Crystal	Case	Theory	Remark	Ionization energy [eV]
FeNdO3 perovskite	(112) surface	DFT-r2SCAN	4f levels left out	5.25